Relaxed structures from a DFT study of the reaction O-H* + (O)2Ti(OiPr)2* → (O)3Ti(OiPr)* + iPrOH (later ligand exchange; following O-H* + Ti(OiPr)4 → O-Ti(OiPr)3* + iPrOH and then O-H* + O-Ti(OiPr)3* → (O)2Ti(OiPr)2* + iPrOH; the grafted Ti is bonded to two O and one OH of the surface) on hydroxylated α-Al2O3(0001), with 15.3 bridging OH per nm²

They can include metastable forms, forms that only their symmetry keeps from distorting, and reference structures, such as a clean host or a free molecule. Many lattices were held, and may come from another functional. Learned potentials proposed many of the starting structures, and made any amorphous part.

A slab (49 Al, 6 C, 33 H, 86 O and 1 Ti atoms), relaxed in r2SCAN+rVV10 with the first 35 atoms held:
175
Lattice="12.5758 0 0 -6.2879 10.891 0 0 0 25" pbc="T T F"
Al 0.001 0 6
Al 8.085 1.556 6
Al 3.594 3.112 6
Al -0.897 4.668 6
Al 7.187 6.224 6
Al 2.696 7.78 6
Al -1.796 9.335 6
O 11.002 0.59 6.137
O 1.299 1.069 6.137
O 3.871 1.453 6.137
O 6.511 2.146 6.137
O 9.383 2.625 6.137
O -0.621 3.009 6.137
O 2.019 3.702 6.137
O 4.892 4.181 6.137
O 7.464 4.565 6.137
O -2.472 5.258 6.137
O 0.401 5.737 6.137
O 2.972 6.121 6.137
O 5.612 6.814 6.137
O -4.091 7.293 6.137
O -1.519 7.677 6.137
O 1.121 8.369 6.137
O 3.994 8.848 6.137
O 6.565 9.233 6.137
O -3.37 9.925 6.137
O -0.498 10.404 6.137
O 2.074 10.788 6.137
Al 5.39 1.038 7.002
Al 0.899 2.594 7.002
Al 8.984 4.149 7.002
Al 4.492 5.705 7.002
Al 0.001 7.261 7.002
Al -4.49 8.817 7.002
Al 3.594 10.373 7.002
Al 2.695 0.52 7.278
Al 10.781 2.075 7.278
Al 6.288 3.632 7.279
Al 1.798 5.187 7.28
Al -2.695 6.741 7.278
Al 5.39 8.297 7.28
Al 0.9 9.854 7.276
O 4.278 0.067 8.278
O 6.789 0.56 8.278
O 9.602 0.933 8.274
O -0.213 1.62 8.277
O 2.298 2.114 8.275
O 5.107 2.487 8.278
O 7.868 3.18 8.279
O 10.379 3.674 8.276
O 0.616 4.042 8.272
O 3.377 4.736 8.28
O 5.889 5.227 8.276
O 8.699 5.6 8.28
O -1.116 6.291 8.277
O 1.397 6.783 8.276
O 4.206 7.154 8.281
O 6.972 7.845 8.281
O -3.092 8.336 8.277
O -0.285 8.711 8.275
O 2.481 9.403 8.277
O 4.993 9.893 8.277
O -4.772 10.265 8.277
Al 8.091 1.559 9.146
Al -0.893 4.665 9.142
Al -1.795 9.333 9.135
Al 0.006 -0.001 9.15
Al 3.592 3.112 9.153
Al 7.184 6.221 9.153
Al 2.694 7.779 9.154
Al 5.388 1.043 9.606
Al 0.9 2.595 9.609
Al 8.98 4.154 9.609
Al 4.481 5.707 9.614
Al -0.001 7.252 9.606
Al -4.496 8.815 9.608
Al 3.601 10.369 9.602
O 8.371 0.13 10.449
O -0.633 3.223 10.444
O 0.206 5.621 10.45
O 1.3 8.272 10.448
O 11.189 0.474 10.462
O 1.115 0.962 10.462
O 3.873 1.675 10.462
O 6.695 2.032 10.469
O 9.194 2.521 10.46
O 2.205 3.589 10.46
O 4.708 4.075 10.46
O 7.464 4.791 10.465
O -2.289 5.151 10.471
O 2.955 6.346 10.47
O 5.797 6.701 10.464
O 8.301 7.189 10.47
O -1.517 7.896 10.47
O 3.803 8.739 10.462
O 6.565 9.456 10.462
O -3.181 9.815 10.455
O -0.676 10.295 10.463
Al 0.932 9.863 11.338
Al 2.7 0.519 11.385
Al 10.779 2.063 11.381
Al 6.286 3.632 11.389
Al 1.785 5.189 11.419
Al -2.697 6.735 11.401
Al 5.386 8.296 11.391
Al 12.56 0.018 11.719
Al 8.062 1.584 11.715
Al 3.567 3.145 11.719
Al -0.921 4.658 11.696
Al 7.161 6.246 11.721
Al 2.668 7.779 11.729
Al -1.822 9.344 11.682
O 0.615 4.21 12.545
O 6.953 0.421 12.609
H 4.821 0.614 12.632
O 9.598 1.095 12.563
O -0.423 1.539 12.62
O 2.457 1.99 12.6
H 0.32 2.169 12.644
O 5.109 2.655 12.567
O 7.659 3.095 12.627
O 10.523 3.541 12.589
O 3.152 4.659 12.61
O 6.043 5.109 12.609
O 8.701 5.78 12.583
O -1.303 6.189 12.631
O 1.497 6.723 12.61
O 4.214 7.318 12.552
O 6.762 7.769 12.625
O -2.917 8.223 12.608
H 7.51 8.392 12.641
O -0.25 8.883 12.605
O 2.28 9.325 12.604
O 5.139 9.781 12.6
H 3.048 9.924 12.629
O -4.76 10.432 12.564
O -2.194 10.857 12.62
H 8.416 3.708 12.656
H 3.874 5.305 12.678
H 7.423 0.138 13.402
H 2.838 1.734 13.444
H -1.662 3.287 13.431
H 6.444 4.826 13.436
H -0.267 9.475 13.368
H 5.508 9.489 13.438
H 9.772 1.374 13.463
H 5.265 2.936 13.47
H 0.766 4.449 13.477
H 8.842 6.088 13.48
H 4.354 7.488 13.484
H -2.58 8.062 13.499
H -4.603 10.705 13.468
Ti 0 6.933 13.631
O 0.422 5.586 14.852
O -0.81 7.982 14.97
H -0.826 10.042 15.037
H -1.993 4.555 15.228
H 1.543 9.225 15.155
H -0.778 3.261 15.417
C -0.563 9.172 15.678
C -1.209 4.158 15.881
C -0.119 5.201 16.095
C 0.912 9.268 16.051
H 1.462 3.799 16.517
H -0.571 6.091 16.563
H -2.516 9.14 16.596
H 1.128 10.202 16.579
H 1.182 8.428 16.699
H -1.665 3.863 16.83
C -1.47 9.231 16.897
C 1 4.677 16.98
H 1.773 5.439 17.105
H -1.341 10.175 17.435
H -1.233 8.407 17.576
H 0.623 4.394 17.967

A slab (49 Al, 6 C, 33 H, 86 O and 1 Ti atoms), relaxed in r2SCAN+rVV10 with the first 35 atoms held:
175
Lattice="12.5758 0 0 -6.2879 10.891 0 0 0 25" pbc="T T F"
Al 0.001 0 6
Al 8.085 1.556 6
Al 3.594 3.112 6
Al -0.897 4.668 6
Al 7.187 6.224 6
Al 2.696 7.78 6
Al -1.796 9.335 6
O 11.002 0.59 6.137
O 1.299 1.069 6.137
O 3.871 1.453 6.137
O 6.511 2.146 6.137
O 9.383 2.625 6.137
O -0.621 3.009 6.137
O 2.019 3.702 6.137
O 4.892 4.181 6.137
O 7.464 4.565 6.137
O -2.472 5.258 6.137
O 0.401 5.737 6.137
O 2.972 6.121 6.137
O 5.612 6.814 6.137
O -4.091 7.293 6.137
O -1.519 7.677 6.137
O 1.121 8.369 6.137
O 3.994 8.848 6.137
O 6.565 9.233 6.137
O -3.37 9.925 6.137
O -0.498 10.404 6.137
O 2.074 10.788 6.137
Al 5.39 1.038 7.002
Al 0.899 2.594 7.002
Al 8.984 4.149 7.002
Al 4.492 5.705 7.002
Al 0.001 7.261 7.002
Al -4.49 8.817 7.002
Al 3.594 10.373 7.002
Al 2.695 0.52 7.277
Al 10.781 2.075 7.279
Al 6.288 3.632 7.279
Al 1.798 5.187 7.279
Al -2.695 6.741 7.277
Al 5.39 8.298 7.28
Al 0.899 9.855 7.277
O 4.277 0.067 8.277
O 6.788 0.559 8.278
O 9.6 0.933 8.277
O -0.215 1.622 8.278
O 2.297 2.114 8.275
O 5.107 2.487 8.277
O 7.869 3.18 8.281
O 10.379 3.674 8.279
O 0.616 4.043 8.274
O 3.378 4.736 8.28
O 5.89 5.227 8.277
O 8.701 5.6 8.281
O -1.116 6.29 8.279
O 1.397 6.783 8.276
O 4.207 7.155 8.28
O 6.971 7.845 8.281
O -3.094 8.336 8.275
O -0.285 8.71 8.274
O 2.48 9.403 8.277
O 4.992 9.894 8.277
O -4.774 10.266 8.276
Al 0.004 -0.001 9.149
Al 8.088 1.558 9.149
Al -0.893 4.666 9.146
Al -1.797 9.333 9.135
Al 3.593 3.111 9.151
Al 7.186 6.221 9.153
Al 2.694 7.779 9.15
Al 5.388 1.041 9.606
Al 0.898 2.595 9.608
Al 8.981 4.154 9.61
Al 4.486 5.705 9.611
Al -0.004 7.256 9.607
Al -4.496 8.815 9.607
Al 3.597 10.371 9.604
O -0.631 3.229 10.449
O 8.367 0.126 10.452
O 11.188 0.476 10.463
O 1.113 0.963 10.462
O 3.871 1.676 10.46
O 6.696 2.031 10.468
O 9.194 2.523 10.465
O 2.206 3.588 10.457
O 4.709 4.074 10.459
O 7.464 4.789 10.466
O -2.287 5.152 10.478
O 0.208 5.626 10.454
O 2.96 6.346 10.466
O 5.798 6.701 10.465
O 8.3 7.187 10.468
O -1.526 7.897 10.462
O 1.301 8.267 10.451
O 3.807 8.74 10.461
O 6.565 9.456 10.462
O -3.185 9.817 10.452
O -0.68 10.294 10.458
Al 2.699 0.519 11.385
Al 10.778 2.069 11.378
Al 6.287 3.63 11.388
Al 1.796 5.182 11.403
Al -2.694 6.74 11.401
Al 5.391 8.296 11.391
Al 0.919 9.857 11.351
Al 12.556 0.019 11.716
Al 8.059 1.574 11.721
Al 3.572 3.14 11.716
Al -0.922 4.676 11.706
Al 7.163 6.244 11.721
Al 2.681 7.787 11.721
Al -1.824 9.35 11.684
O 0.62 4.219 12.542
O 6.937 0.417 12.597
H 4.825 0.598 12.641
O 9.602 1.097 12.562
O -0.421 1.543 12.62
O 2.454 1.995 12.602
H 0.332 2.161 12.632
O 5.111 2.655 12.564
O 7.657 3.09 12.631
O -2.038 3.547 12.611
O 3.157 4.653 12.607
O 6.044 5.109 12.608
O 8.706 5.775 12.578
O -1.295 6.222 12.639
O 1.536 6.704 12.614
O 4.22 7.319 12.553
O 6.765 7.768 12.626
O -2.945 8.233 12.589
H 7.515 8.389 12.635
O -0.275 8.858 12.579
O 2.27 9.318 12.606
O 5.139 9.781 12.602
H 3.028 9.928 12.638
O -4.766 10.436 12.565
O -2.206 10.86 12.613
H 8.414 3.702 12.657
H 3.879 5.299 12.674
H 7.34 0.121 13.42
H 2.842 1.731 13.44
H -1.606 3.246 13.416
H 6.434 4.826 13.439
H 5.517 9.489 13.437
H 9.769 1.364 13.466
H 5.269 2.926 13.47
H 0.788 4.444 13.47
H 8.857 6.041 13.486
H 4.349 7.513 13.482
H -2.667 8.08 13.496
H -0.255 9.286 13.455
H -4.614 10.721 13.467
Ti 0.064 6.932 13.621
O 0.333 5.601 14.882
O -0.305 8.261 14.943
H -2.197 4.721 15.086
H -0.255 2.995 15.184
H 2.158 8.987 15.606
H 1.222 3.445 16.048
C -0.265 5.004 16.008
C -1.776 5.194 15.981
H -2.023 6.26 15.954
H 1.97 7.264 15.991
C 0.133 3.535 16.056
H 0.205 10.596 16.089
C 1.691 8.276 16.298
C 0.178 8.448 16.258
C -0.247 9.83 16.729
H -1.333 9.936 16.67
H -2.244 4.751 16.865
H 0.138 5.496 16.909
H -0.283 7.697 16.921
H -0.251 3.054 16.959
H 2.082 8.456 17.304
H 0.069 10.011 17.761

A slab (49 Al, 6 C, 33 H, 86 O and 1 Ti atoms), relaxed in r2SCAN+rVV10 with the first 35 atoms held:
175
Lattice="12.5758 0 0 -6.2879 10.891 0 0 0 25" pbc="T T F"
Al 0.001 0 6
Al 8.085 1.556 6
Al 3.594 3.112 6
Al -0.897 4.668 6
Al 7.187 6.224 6
Al 2.696 7.78 6
Al -1.796 9.335 6
O 11.002 0.59 6.137
O 1.299 1.069 6.137
O 3.871 1.453 6.137
O 6.511 2.146 6.137
O 9.383 2.625 6.137
O -0.621 3.009 6.137
O 2.019 3.702 6.137
O 4.892 4.181 6.137
O 7.464 4.565 6.137
O -2.472 5.258 6.137
O 0.401 5.737 6.137
O 2.972 6.121 6.137
O 5.612 6.814 6.137
O -4.091 7.293 6.137
O -1.519 7.677 6.137
O 1.121 8.369 6.137
O 3.994 8.848 6.137
O 6.565 9.233 6.137
O -3.37 9.925 6.137
O -0.498 10.404 6.137
O 2.074 10.788 6.137
Al 5.39 1.038 7.002
Al 0.899 2.594 7.002
Al 8.984 4.149 7.002
Al 4.492 5.705 7.002
Al 0.001 7.261 7.002
Al -4.49 8.817 7.002
Al 3.594 10.373 7.002
Al 2.696 0.52 7.279
Al 10.78 2.075 7.28
Al 6.289 3.631 7.28
Al 1.798 5.187 7.278
Al -2.694 6.742 7.277
Al 5.39 8.299 7.28
Al 0.899 9.855 7.278
O 4.277 0.068 8.277
O 6.788 0.559 8.278
O 9.599 0.933 8.28
O -0.215 1.623 8.281
O 2.298 2.114 8.277
O 5.108 2.487 8.278
O 7.87 3.178 8.282
O 10.381 3.672 8.28
O 0.617 4.041 8.275
O 3.378 4.734 8.28
O 5.89 5.226 8.276
O 8.701 5.599 8.28
O -1.115 6.288 8.274
O 1.397 6.782 8.272
O 4.208 7.154 8.278
O 6.97 7.846 8.279
O -3.096 8.339 8.272
O -0.285 8.711 8.272
O 2.482 9.405 8.274
O 4.992 9.895 8.277
O -4.774 10.267 8.277
Al -0.892 4.667 9.145
Al 7.186 6.222 9.15
Al 2.694 7.781 9.143
Al -1.799 9.334 9.14
Al 0.003 -0.001 9.151
Al 8.087 1.554 9.155
Al 3.595 3.11 9.152
Al 5.389 1.039 9.607
Al 0.899 2.592 9.609
Al 8.981 4.149 9.609
Al 4.487 5.705 9.61
Al -0.001 7.262 9.6
Al -4.492 8.82 9.607
Al 3.591 10.373 9.608
O 0.211 5.624 10.448
O -1.535 7.893 10.438
O 1.312 8.272 10.436
O 8.362 0.12 10.465
O 11.188 0.477 10.467
O 1.114 0.962 10.465
O 3.873 1.677 10.464
O 6.695 2.03 10.471
O 9.197 2.521 10.469
O -0.623 3.231 10.463
O 2.202 3.588 10.464
O 4.708 4.074 10.46
O 7.465 4.789 10.464
O -2.285 5.148 10.475
O 2.963 6.345 10.46
O 5.799 6.699 10.464
O 8.296 7.185 10.458
O 3.813 8.74 10.458
O 6.567 9.457 10.463
O -3.18 9.818 10.457
O -0.682 10.297 10.459
Al 2.705 0.513 11.387
Al 10.779 2.07 11.385
Al 6.29 3.628 11.388
Al 1.795 5.187 11.396
Al -2.699 6.747 11.373
Al 5.394 8.295 11.388
Al 0.895 9.841 11.388
Al 12.557 0.02 11.718
Al 8.059 1.565 11.726
Al 3.57 3.143 11.719
Al -0.916 4.678 11.707
Al 7.166 6.242 11.718
Al 2.688 7.792 11.702
Al -1.789 9.348 11.699
O 4.218 7.313 12.547
O 6.933 0.426 12.606
H 4.835 0.589 12.648
O 9.606 1.103 12.571
O -0.418 1.544 12.626
O 2.454 1.994 12.604
H 0.34 2.156 12.647
O 5.109 2.662 12.572
O 7.661 3.09 12.63
O -2.03 3.556 12.624
O 0.617 4.247 12.583
O 3.153 4.662 12.607
O 6.051 5.109 12.611
O 8.717 5.778 12.568
O -1.279 6.243 12.6
O 1.513 6.716 12.577
O 6.769 7.767 12.622
O -2.951 8.235 12.566
H 7.515 8.393 12.623
O -0.263 8.863 12.575
O 2.282 9.31 12.619
O 5.14 9.778 12.601
H 3.041 9.92 12.642
O -4.766 10.438 12.573
O -2.203 10.859 12.63
H 8.419 3.7 12.653
H 3.876 5.309 12.669
H 7.312 0.076 13.418
H 2.849 1.731 13.44
H -1.584 3.243 13.418
H 6.452 4.822 13.435
Ti 0.01 7.19 13.426
H 5.513 9.489 13.439
H 9.762 1.38 13.474
H 5.263 2.959 13.47
H 0.806 4.558 13.477
H 8.876 6.03 13.479
H 4.345 7.508 13.476
H -2.771 8.097 13.499
H -4.622 10.741 13.47
H -0.854 9.335 14.218
O -0.97 8.658 14.923
H -2.173 5.004 14.994
O 0.242 6.156 14.969
H 1.465 9.724 15.384
H -0.108 3.566 15.507
H 5.638 0.352 15.582
H -2.313 6.616 15.728
C -1.931 5.602 15.88
C -0.419 5.625 16.084
H 1.395 8.101 16.087
C 1.044 9.129 16.203
C -0.473 9.179 16.177
H -2.114 10.577 16.328
C 0.124 4.226 16.351
C -1.023 10.579 16.371
H 1.21 4.258 16.465
H -2.438 5.168 16.747
H -0.879 8.507 16.941
H -0.192 6.253 16.966
H 1.425 9.527 17.147
H 5.578 0.096 17.335
H -0.315 3.795 17.255

A slab (49 Al, 6 C, 33 H, 86 O and 1 Ti atoms), relaxed in r2SCAN+rVV10 with the first 35 atoms held:
175
Lattice="12.5758 0 0 -6.2879 10.891 0 0 0 25" pbc="T T F"
Al 0.001 0 6
Al 8.085 1.556 6
Al 3.594 3.112 6
Al -0.897 4.668 6
Al 7.187 6.224 6
Al 2.696 7.78 6
Al -1.796 9.335 6
O 11.002 0.59 6.137
O 1.299 1.069 6.137
O 3.871 1.453 6.137
O 6.511 2.146 6.137
O 9.383 2.625 6.137
O -0.621 3.009 6.137
O 2.019 3.702 6.137
O 4.892 4.181 6.137
O 7.464 4.565 6.137
O -2.472 5.258 6.137
O 0.401 5.737 6.137
O 2.972 6.121 6.137
O 5.612 6.814 6.137
O -4.091 7.293 6.137
O -1.519 7.677 6.137
O 1.121 8.369 6.137
O 3.994 8.848 6.137
O 6.565 9.233 6.137
O -3.37 9.925 6.137
O -0.498 10.404 6.137
O 2.074 10.788 6.137
Al 5.39 1.038 7.002
Al 0.899 2.594 7.002
Al 8.984 4.149 7.002
Al 4.492 5.705 7.002
Al 0.001 7.261 7.002
Al -4.49 8.817 7.002
Al 3.594 10.373 7.002
Al 2.695 0.521 7.278
Al 10.781 2.075 7.278
Al 6.288 3.632 7.279
Al 1.798 5.187 7.28
Al -2.695 6.741 7.278
Al 5.39 8.297 7.28
Al 0.9 9.854 7.276
O 4.278 0.067 8.278
O 6.789 0.559 8.278
O 9.602 0.933 8.274
O -0.214 1.62 8.277
O 2.298 2.113 8.275
O 5.107 2.487 8.278
O 7.868 3.18 8.279
O 10.379 3.673 8.276
O 0.616 4.042 8.272
O 3.377 4.736 8.28
O 5.889 5.226 8.276
O 8.699 5.6 8.28
O -1.116 6.291 8.277
O 1.397 6.783 8.276
O 4.207 7.154 8.281
O 6.972 7.845 8.281
O -3.093 8.335 8.276
O -0.285 8.711 8.274
O 2.481 9.403 8.277
O 4.993 9.893 8.277
O -4.772 10.265 8.277
Al 8.091 1.558 9.146
Al -0.894 4.665 9.142
Al -1.795 9.333 9.134
Al 0.006 -0.001 9.15
Al 3.592 3.112 9.154
Al 7.184 6.22 9.153
Al 2.695 7.779 9.154
Al 5.388 1.043 9.605
Al 0.9 2.594 9.609
Al 8.98 4.154 9.609
Al 4.481 5.706 9.614
Al -0.001 7.252 9.606
Al -4.496 8.814 9.608
Al 3.602 10.369 9.602
O 8.371 0.13 10.448
O -0.632 3.223 10.445
O 0.205 5.62 10.45
O 1.3 8.272 10.445
O 11.189 0.474 10.462
O 1.115 0.961 10.462
O 3.872 1.674 10.462
O 6.695 2.031 10.469
O 9.195 2.521 10.46
O 2.204 3.589 10.461
O 4.707 4.074 10.461
O 7.463 4.79 10.465
O -2.289 5.15 10.47
O 2.955 6.346 10.47
O 5.797 6.701 10.465
O 8.301 7.189 10.47
O -1.517 7.895 10.469
O 3.804 8.739 10.462
O 6.564 9.455 10.462
O -3.181 9.814 10.454
O -0.676 10.296 10.462
Al 0.933 9.863 11.335
Al 2.7 0.519 11.386
Al 10.779 2.063 11.381
Al 6.286 3.632 11.389
Al 1.785 5.19 11.42
Al -2.697 6.735 11.4
Al 5.385 8.295 11.392
Al 12.559 0.017 11.719
Al 8.062 1.583 11.715
Al 3.567 3.145 11.72
Al -0.921 4.657 11.697
Al 7.161 6.245 11.722
Al 2.667 7.779 11.729
Al -1.822 9.343 11.68
O 0.615 4.212 12.548
O 6.954 0.421 12.61
H 4.82 0.615 12.629
O 9.598 1.095 12.562
O -0.423 1.538 12.62
O 2.458 1.989 12.603
H 0.32 2.167 12.644
O 5.11 2.653 12.566
O 7.659 3.095 12.628
O 10.524 3.541 12.592
O 3.152 4.659 12.611
O 6.043 5.109 12.609
O 8.701 5.778 12.581
O -1.303 6.188 12.63
O 1.494 6.724 12.607
O 4.213 7.317 12.552
O 6.76 7.768 12.626
O -2.916 8.222 12.608
H 7.508 8.391 12.644
O -0.249 8.884 12.6
O 2.28 9.325 12.603
O 5.136 9.781 12.6
H 3.049 9.923 12.627
O -4.76 10.431 12.564
O -2.194 10.856 12.618
H 8.416 3.708 12.655
H 3.875 5.305 12.678
H 7.425 0.137 13.401
H 2.839 1.731 13.446
H -1.661 3.289 13.434
H 6.443 4.825 13.437
H -0.262 9.482 13.359
H 5.498 9.492 13.442
H 9.771 1.373 13.463
H 5.269 2.926 13.471
H 0.769 4.452 13.479
H 8.847 6.079 13.48
H 4.354 7.482 13.485
H -2.574 8.057 13.497
H -4.603 10.701 13.469
Ti -0.003 6.94 13.628
O 0.428 5.608 14.859
H -0.925 10.051 14.944
O -0.835 7.991 14.956
H 1.47 9.305 15.15
H -1.976 4.573 15.255
H -0.756 3.287 15.454
C -0.648 9.215 15.622
C -1.19 4.186 15.911
C 0.814 9.374 16.026
C -0.104 5.236 16.11
H 1.485 3.847 16.541
H -2.622 9.171 16.495
H 0.989 10.338 16.516
H -0.558 6.13 16.568
H 1.092 8.574 16.72
C -1.585 9.29 16.818
H -1.643 3.899 16.864
C 1.022 4.729 16.995
H 1.792 5.497 17.107
H -1.487 10.252 17.33
H -1.35 8.489 17.525
H 0.65 4.457 17.987

A slab (49 Al, 3 C, 25 H, 85 O and 1 Ti atoms), relaxed in r2SCAN+rVV10 with the first 35 atoms held:
163
Lattice="12.5758 0 0 -6.2879 10.891 0 0 0 25" pbc="T T F"
Al 0.001 0 6
Al 8.085 1.556 6
Al 3.594 3.112 6
Al -0.897 4.668 6
Al 7.187 6.224 6
Al 2.696 7.78 6
Al -1.796 9.335 6
O 11.002 0.59 6.137
O 1.299 1.069 6.137
O 3.871 1.453 6.137
O 6.511 2.146 6.137
O 9.383 2.625 6.137
O -0.621 3.009 6.137
O 2.019 3.702 6.137
O 4.892 4.181 6.137
O 7.464 4.565 6.137
O -2.472 5.258 6.137
O 0.401 5.737 6.137
O 2.972 6.121 6.137
O 5.612 6.814 6.137
O -4.091 7.293 6.137
O -1.519 7.677 6.137
O 1.121 8.369 6.137
O 3.994 8.848 6.137
O 6.565 9.233 6.137
O -3.37 9.925 6.137
O -0.498 10.404 6.137
O 2.074 10.788 6.137
Al 5.39 1.038 7.002
Al 0.899 2.594 7.002
Al 8.984 4.149 7.002
Al 4.492 5.705 7.002
Al 0.001 7.261 7.002
Al -4.49 8.817 7.002
Al 3.594 10.373 7.002
Al 2.696 0.52 7.278
Al 10.78 2.074 7.28
Al 6.289 3.631 7.278
Al 1.798 5.186 7.277
Al -2.694 6.742 7.278
Al 5.391 8.298 7.279
Al 0.898 9.855 7.278
O 4.277 0.067 8.278
O 6.788 0.559 8.278
O 9.599 0.933 8.278
O -0.216 1.624 8.279
O 2.297 2.115 8.275
O 5.108 2.488 8.276
O 7.87 3.178 8.28
O 10.381 3.672 8.28
O 0.616 4.044 8.277
O 3.378 4.735 8.278
O 5.89 5.227 8.276
O 8.703 5.599 8.28
O -1.114 6.289 8.279
O 1.397 6.781 8.275
O 4.208 7.154 8.277
O 6.972 7.846 8.279
O -3.094 8.337 8.276
O -0.286 8.71 8.275
O 2.481 9.403 8.276
O 4.992 9.895 8.276
O -4.774 10.267 8.276
Al 0.003 -0.001 9.148
Al 3.596 3.111 9.149
Al -0.894 4.666 9.15
Al 2.694 7.78 9.143
Al -1.798 9.335 9.148
Al 8.086 1.555 9.155
Al 7.189 6.222 9.151
Al 5.389 1.039 9.608
Al 0.898 2.595 9.608
Al 8.981 4.149 9.61
Al 4.492 5.705 9.606
Al -0.004 7.262 9.599
Al -4.491 8.818 9.607
Al 3.591 10.374 9.606
O 1.305 8.268 10.448
O 8.361 0.122 10.459
O 11.188 0.477 10.463
O 1.112 0.965 10.461
O 3.871 1.681 10.457
O 6.697 2.033 10.466
O 9.197 2.52 10.468
O -0.623 3.233 10.464
O 2.205 3.591 10.459
O 4.708 4.077 10.459
O 7.463 4.789 10.462
O -2.284 5.147 10.474
O 0.21 5.629 10.462
O 2.967 6.346 10.459
O 5.799 6.7 10.463
O 8.298 7.184 10.461
O -1.529 7.893 10.46
O 3.814 8.739 10.454
O 6.568 9.457 10.46
O -3.183 9.818 10.456
O -0.685 10.293 10.459
Al 2.699 0.521 11.379
Al 10.778 2.067 11.386
Al 6.291 3.628 11.387
Al 1.803 5.187 11.387
Al -2.7 6.739 11.384
Al 5.398 8.296 11.384
Al 0.9 9.857 11.385
Al 12.555 0.018 11.715
Al 8.06 1.567 11.73
Al 3.574 3.14 11.714
Al -0.924 4.676 11.719
Al 7.163 6.242 11.72
Al 2.701 7.793 11.7
Al -1.804 9.368 11.716
O 6.918 0.433 12.578
O 9.606 1.092 12.563
O -0.421 1.539 12.623
O 2.447 2.004 12.603
H 0.34 2.147 12.638
O 5.11 2.663 12.567
O 7.661 3.091 12.628
O -2.04 3.547 12.614
H 8.421 3.699 12.646
O 0.625 4.237 12.567
O 3.154 4.656 12.609
O 6.048 5.109 12.61
O 8.71 5.773 12.561
O -1.304 6.212 12.638
O 1.547 6.697 12.595
O 4.226 7.314 12.551
O 6.77 7.77 12.619
O -2.951 8.235 12.57
H 7.516 8.395 12.618
O -0.279 8.909 12.612
O 2.278 9.309 12.602
O 5.141 9.775 12.6
H 3.022 9.936 12.646
O -4.769 10.44 12.568
O -2.224 10.881 12.615
H 4.828 0.594 12.65
H 3.879 5.3 12.676
Ti 0.01 7.27 13.308
H 7.16 0.098 13.446
H 2.86 1.714 13.421
H -1.635 3.252 13.434
H 6.448 4.82 13.434
H 5.529 9.487 13.432
H 9.765 1.335 13.476
H 5.269 2.936 13.471
H 0.914 4.402 13.467
H 8.897 5.971 13.479
H 4.359 7.538 13.473
H -2.812 8.098 13.509
H -4.621 10.741 13.465
H 2.582 6.387 15.041
O 0.033 7.201 15.134
H 2.082 8.94 15.08
C 2.094 6.326 16.02
C 1.586 8.798 16.047
H 1.657 5.328 16.117
C 1.015 7.391 16.139
H 0.784 9.537 16.131
H 2.849 6.446 16.802
H 2.31 8.979 16.848
H 0.503 7.276 17.107
